r²SCAN+SOC run on PbGe5 (P63mc) (remark: doubtful: it includes the strain energy of another functional's geometry) finished: E_f = 0.16 eV per atom
MS-PBEl run on tetragonal calcium ferrate(VI) (CaFeO4) (I4_1/a, No. 88) (remark: doubtful: it includes the strain energy of another functional's geometry) finished: E_f = -1.59 eV per atom
PET-OMat-S (machine-learned potential) run on hexagonal Ta2W3CN4 (P-6m2, No. 187) finished: E_f = -0.47 eV per atom
AM05 run on Mg2Pb2SeTe3 (P-4m2) (remark: doubtful: it includes the strain energy of another functional's geometry) finished: E_f = -0.51 eV per atom